Calculated properties

[a mean-field microkinetic model on rev-vdW-DF2 (worse than guessing on published processes)] Rh-on-Rh(111) thermal ALD (Rh(hfac)(CO)2 → O3 → H2), doses: 10 Pa for 2 s then 100 Pa for 10 s then 100 Pa for 10 s, with 5 s purges, hfac: hexafluoroacetylacetonate (remark: this model missed its lab check; the model has no sink for the precursor's carbon, so any that stays limits growth; no sign that the precursor is stable; the precursor may go on decomposing, so the real window may end far lower; the film may be impure): ALD window upper limit (scan range 50–400 °C) = 400 °C
[a mean-field microkinetic model on optB88-vdW//rev-vdW-DF2 (worse than guessing on published processes)] thermal Ru ALD (substrate: Ru(0001), pulse order: Ru(DMBD)(CO)3, O2, H2), doses: 10 Pa for 2 s then 100 Pa for 10 s then 100 Pa for 10 s, with 5 s purges, dmbd: 2,3-dimethylbutadiene (remark: this model missed its lab check; the model has no sink for the precursor's carbon, so any that stays limits growth; no sign that the precursor is stable): ALD window upper limit (scan range 50–400 °C) = 400 °C